First-principles data

tetragonal SrLa2Te2F4 [I4/mmm]
functional: DFT-HSE06
calculated band gap: 1.36 eV

monoclinic lithium yttrium chloride LiYCl4 [C2/m], [010] axis strained by +2%, remaining dimensions unchanged
functional: DD-r²SCANH+SOC
calculated band gap: 7.19 eV

orthorhombic Ca2In2I5Cl [Amm2]
functional: DFT-r2SCAN
calculated band gap: 3.23 eV

monoclinic Ta2Zr intermetallic [C2/m]
functional: DFT-HSE06
calculated band gap: 0.00 eV